Simulation summary

[r2SCAN] Mn13Ir7 (space group P4/m): formation energy = -0.42 eV/atom
[r2SCAN] Li2Mn2GeO5 (space group Cm): formation energy = -2.02 eV/atom
[r2SCAN+rVV10] Cu2O(SeO3) (space group P-1): formation energy = -0.79 eV/atom
[r2SCAN] NaBa2B17C (space group Cm): formation energy = -0.37 eV/atom